First-principles data

According to ωB97X-D3(BJ), gaseous CoFCl⁻ (triplet, anion of: chlorofluorocobalt) has a cobalt–fluorine distance of 1.826 Å, a cobalt–chlorine distance of 2.174 Å and an angle subtended at Co by Cl and F of 180 deg.
According to PBE0-D3(BJ), gaseous CoF has a central-atom-to-ligand Co-F distance of 1.735 Å, an intrinsic atomic orbital charge on the central Co of 0.69 e and a q(Co) of the central atom from Bader analysis of 0.69 e.
According to ωB97X-D3(BJ), gaseous CoF2Cl (name: chlorodifluorocobalt) has a r(Co-F) (center to ligand) of 1.722 Å, a cobalt–chlorine distance of 2.084 Å, an angle subtended at Co by Cl and F of 119 deg and an angle subtended at Co by two F atoms of 122 deg.
According to ωB97X-D3(BJ), gaseous CoF(OH)⁻ (triplet, anion of: fluoro(hydroxo)cobalt) has a cobalt–fluorine distance of 1.824 Å, a cobalt–oxygen distance of 1.836 Å and an angle subtended at Co by F and O of 176 deg.
According to ωB97X-D3(BJ), gaseous CoF(CO)⁻ (doublet, anion of: carbonylfluorocobalt) has a cobalt–fluorine distance of 1.835 Å, a cobalt–carbon distance of 1.676 Å and an angle subtended at Co by C and F of 180 deg.